Calculated properties

When scheelite CeVO4 is calculated with HSE06 (remark: doubtful: it includes the strain energy of another functional's geometry), the ΔEf is -3.2 eV per atom. We ran HSE06 on Ga2Al2PAs3 in P3m1 (remark: doubtful) and found that its electron band mass is 0.32 m₀. When ordered SrSe0.25Te0.75 in No. 65 is calculated with r2SCAN, the directional harmonic mean hole mass ⟨1/mh*⟩⁻¹ is 0.405 m₀. When the Rh-Pt compound Rh5Pt3 in No. 119 is calculated with PBEsol+DMFT, the highest long-lived on-site d-electron moment in the paramagnetic (PM) phase is 0.188 μB, the largest instantaneous d-electron local moment is 1.324 μB and the quasiparticle mass enhancement factor m*/mb is 1.187. When Sr2AuP (strontium gold phosphide) in No. 160 is calculated with N12, the ΔEf is -0.7 eV per atom. When Sc2PdAl4Ge2 (scandium palladium aluminum germanide) in No. 139 is calculated with PET-OMat-S (machine-learned potential), the bulk modulus is 89 GPa. We ran PBEsol on Mn3N (manganese nitride) in No. 182 (biaxial ε∥ = -1.6%, (10-10) plane) and found that its calculated bandgap is 0.0 eV. When the Nb-Pb compound Nb5Pb in No. 65 (biaxial ε∥ = -1%, (010) plane) is calculated with MACE-MPA-0 (machine-learned potential), the E_strained − E_unstrained is 3.046 meV per atom and the avg. in-plane stress (+ = tension) is -2.596 GPa. We ran r2SCAN+D3(BJ) on α-Bi2SeO5 (+3.6% shear deformation between [001] and [100]) (remark: doubtful) and found that its directional harmonic mean hole mass ⟨1/mh*⟩⁻¹ is 2.125 m₀. We ran WC on the Ti-Mn-Rh compound TiMnRh2 in No. 123 (at the lattice parameters of ScMnRh2) and found that its net spin moment is 1.2 μB per atom. When Sc3Cu2Li in P4/mmm (on the lattice of Sc3Cu2Zn) is calculated with r2SCAN, the bulk modulus is 74 GPa. When K2MnF5 (potassium manganese fluoride) in No. 123 is calculated with rSCAN (remark: not the ground state; doubtful: the gap is so narrow that the bands may be inverted), the electron band mass is 3.22 m₀.